Calculated properties

| compound | space group | functional | V/N [Å3/atom] |
|---|---|---|---|
| RhTeI | P3m1, trigonal | rev-vdW-DF2 | 27.3 |
| TiCo2Ni intermetallic | Cmcm, orthorhombic | DFT-r2SCAN | 11.7 |